When TlLi2AsS4 (I-42m, No. 121) is calculated with r²SCAN, the energy separation between the two highest valence bands is 0.69 eV. We ran r2SCAN+U on Co4ZnCu3O12 (Im-3, No. 204) and found that its minimum copper–oxygen bond distance d_min is 1.84 Å, its minimum cobalt–oxygen bond distance d_min is 1.88 Å and its minimum zinc–oxygen bond distance d_min is 2.47 Å.